Crystal	Symmetry	System	Theory	RPBE Ead(SH) [eV]
Fe3Co4Al	#123	(100)-oriented surface, slab: large	RPBE	-1.31